{"compound": "amorphous Si3N4 with 4.3 NH2 and 4.3 NH per nm², carrying the product of RuCpEt(CO)2 → RuC9H10O2* (with new covalent bonds)", "system": "reaction Ru(C5H5)Et(CO)2* + H2 → RuHEt(CO)2* + CpH, 1.16 nm² cell, gas at 10 Pa", "method": "transition-state theory on r2SCAN+rVV10", "remark": "not checked against measurements; its edge-sharing tetrahedra may be unusually reactive; one patch of a glass that a learned potential made; the reference surface relaxed to a lower form; the slab has a lower form", "Arrhenius activation energy Ea with the adsorbed state as initial state, T = 250 °C [eV]": 1.67, "log10 of the prefactor of the reaction from the adsorbed state in s⁻¹ at 250 °C": 11.2, "base-10 logarithm of the unimolecular rate constant from the adsorbed state in s⁻¹ at 250 °C": -4.8, "base-10 logarithm of the reverse rate coefficient in s⁻¹ at 250 °C": 9.9, "Arrhenius activation energy for desorption of the gaseous product at 250 °C [eV]": 0.63, "log10 A (s⁻¹) for desorption of the gaseous product at 250 °C": 17.5}
{"compound": "bare TiN(100)", "system": "reaction [C4H9S]* + RuCpEt(CO)2 → [C4H9S]Ru(C5H5)Et(CO)* + CO (RuCpEt(CO)2 = dicarbonyl(cyclopentadienyl)(ethyl)ruthenium) at a full inhibitor layer of butanethiol (bound by BuSH → C4H9S* + ½ H2; 5.6 per nm²), 1.78 nm² cell, gas at 10 Pa", "method": "transition-state theory on optB88-vdW//r2SCAN+rVV10", "remark": "not checked against measurements; from a constrained structure, not a true saddle; its electronic state is in doubt; the reference layer relaxed to a lower form; with estimated vibrations", "Arrhenius activation energy Ea with the adsorbed state as initial state, T = 250 °C [eV]": 5.36, "base-10 logarithm of the unimolecular rate constant from the adsorbed state in s⁻¹ at 250 °C": -39.6}
{"compound": "bare W(110)", "system": "reaction [C6H6N]* + MoF6 → F* + [C6H6N]MoF5* at a full inhibitor layer of aniline (bound by aniline → C6H6N* + ½ H2; 2.7 per nm²), 1.48 nm² cell", "method": "r2SCAN+rVV10", "remark": "an unconfirmed saddle", "Mo–N distance between the reacting atoms in the transition state [angstrom]": 2.48, "Mo–F distance between the reacting atoms in the transition state [angstrom]": 3.45, "F–W distance between the reacting atoms in the transition state [angstrom]": 2.32, "N–W distance between the reacting atoms in the transition state [angstrom]": 2.38}
{"compound": "clean iridium (111) surface", "system": "reaction [C5H14NSi]* + Hf(NMe2)4 → NMe2* + [C5H14NSi]Hf(NMe2)3* (Hf(NMe2)4 = tetrakis(dimethylamido)hafnium) at a full inhibitor layer of (dimethylamino)trimethylsilane (bound by SiMe3(NMe2) → SiC5H14N* + ½ H2; 1.9 per nm²), 1.59 nm² cell, gas at 10 Pa", "method": "transition-state theory on rev-vdW-DF2//r2SCAN+rVV10", "remark": "not checked against measurements; with estimated vibrations", "base-10 logarithm of the unimolecular rate constant from the adsorbed state in s⁻¹ at 250 °C": -12.5}
{"compound": "clean molybdenum (110) surface", "system": "triisobutylaluminium adsorbed on a full inhibitor layer of aniline (bound by aniline → C6H6N* + ½ H2; 2.6 per nm²), less one molecule per cell,, 1.54 nm² cell, gas at 10 Pa", "method": "transition-state theory on optB88-vdW//r2SCAN+rVV10", "remark": "not checked against measurements; with estimated vibrations", "log10 θ_mol,eq (fractional, non-reactive) at 250 °C": 0.0}
{"compound": "a-InGaZnO4 slab with 6.9 surface OH per nm²", "system": "reaction Ru(tmm)(CO)3 → Ru(tmm)(CO)2* + CO (Ru(tmm)(CO)3 = tricarbonyl(trimethylenemethane)ruthenium) at a full inhibitor layer of aniline (bound by aniline + OH* → C6H6N* + H2O; 4.3 per nm²), 1.16 nm² cell, gas at 10 Pa", "method": "transition-state theory on HSE06-D3(BJ)//r2SCAN+rVV10", "remark": "not checked against measurements; from a constrained structure, not a true saddle; its electronic state is in doubt; one patch of a glass that a learned potential made; the final products' energy is unknown; the slab has a lower form; with estimated vibrations", "log10(net TOF / s⁻¹) at 150 °C, without competing reactions": -54.4, "log10(net TOF / s⁻¹) at 250 °C, without competing reactions": -44.1, "log10(net TOF / s⁻¹) at 350 °C, without competing reactions": -37.1}
{"compound": "Si0.5Ge0.5(100) surface in which each Si–Ge dimer has OH on Si and H on Ge, with the OH alternating between the two sides of the row", "system": "reaction O-H* + MoOCl4 → O-MoOCl3* + HCl, 1.22 nm² cell", "method": "rev-vdW-DF2//r2SCAN+rVV10", "remark": "not checked against measurements; one random arrangement of the alloy", "reaction energy from the separated reactants to the adsorbed products [eV]": -0.95, "energy of the separated products relative to the separated reactants [eV]": -0.81, "by-product desorption energy [eV]": 0.13}
{"compound": "wurtzite-type CoO(0001) surface with a bridging OH coverage of 5.7 nm⁻² (model of the native oxide of Co)", "system": "bis(acetylacetonato)dicarbonylruthenium adsorbed, 1.40 nm² cell", "method": "r2SCAN+rVV10", "remark": "a lower, reacted state exists", "adsorption-induced change in cell dipole moment, positive with the positive end outward [e Å]": 0.36, "zero-point energy correction to the adsorption energy [eV]": 0.01, "ΔS_ads (harmonic, 250 °C, 1 bar) [J/(mol K)]": -210}
{"compound": "bare Cu(111)", "system": "(1-ethyl-1,4-cyclohexadiene)(ethylbenzene)ruthenium adsorbed on a full inhibitor layer of acetylacetone (enol) (bound by Hacac → C5H7O2* + ½ H2; 2.7 per nm²), 1.48 nm² cell", "method": "r2SCAN+rVV10", "d(H_mol···C_inh), shortest [angstrom]": 2.56, "z(Ru, precursor) − z(top heavy atom, undisturbed layer) [angstrom]": 3.7, "q_Bader of the adsorbed molecule [e]": -0.01}
{"compound": "bare CoSi2(111), ending in a Si-Co-Si trilayer", "system": "reaction Mo(CO)6 → Mo(CO)5* + CO*, 1.10 nm² cell, gas at 10 Pa", "method": "transition-state theory on optB88-vdW//r2SCAN+rVV10", "remark": "r2SCAN+rVV10 missed its lab check on sticking probabilities; a higher saddle may lie on the way; a lower, reacted state exists; other bonds change too", "base-10 logarithm of the reverse rate coefficient in s⁻¹ at 250 °C": 3.1}
{"compound": "a-HfO2 slab with 6.7 surface OH per nm²", "system": "reaction MoCl5 → MoCl4* + Cl* at a full inhibitor layer of acetylacetone (enol) (bound by Hacac + OH* → C5H7O2* + H2O; 3.3 per nm²), less one molecule per cell,, 1.19 nm² cell, gas at 10 Pa", "method": "transition-state theory on rev-vdW-DF2//r2SCAN+rVV10", "remark": "not checked against measurements; from a constrained structure, not a true saddle; one patch of a glass that a learned potential made; other bonds change too; the inhibitors move aside, over an unknown barrier; the product can fall back, so it assumes a further step that takes 1 s; the top may be a constrained point on the way into the layer; with estimated vibrations", "log10(net TOF / s⁻¹) at 250 °C, without competing reactions": -1.6}
{"compound": "bare Ru(0001)", "system": "reaction Ru(tmm)(CO)3 → Ru(tmm)(CO)3* (between the inhibitors; Ru(tmm)(CO)3 = tricarbonyl(trimethylenemethane)ruthenium) at a full inhibitor layer of acetone (bound by acetone → C3H5O* + ½ H2; 4.4 per nm²), less one molecule per cell,, 1.57 nm² cell, gas at 10 Pa", "method": "transition-state theory on optB88-vdW//r2SCAN+rVV10", "remark": "not checked against measurements; a lower path may exist; from a constrained structure, not a true saddle; the inhibitors move aside, over an unknown barrier; the top may be a constrained point on the way into the layer; with estimated vibrations", "Arrhenius activation energy Ea with the adsorbed state as initial state, T = 250 °C [eV]": 0.73, "base-10 logarithm of the unimolecular rate constant from the adsorbed state in s⁻¹ at 250 °C": 5.8, "base-10 logarithm of the reverse rate coefficient in s⁻¹ at 250 °C": -7.5, "log10 γ (γ = reaction probability per collision) at 250 °C": -3.6}